Calculated properties

a-InGaZnO$_{4}$ (cooling rate 270 K/ps), Ga atom (bonded to 5 O at 1.86 to 2.18 Å), no defects, quench #7 by LAK on r2SCAN geometries (remark: such values missed their lab check; a learned potential made the glass) → quadrupole coupling C_Q of ⁷¹Ga -16.2 MHz